formula, system, theory, remark, mean interatomic distance between gallium and its 3 nearest neighbouring atoms [angstrom]
BiGaS3, sheet, DFT (PBEsol), doubtful, 2.364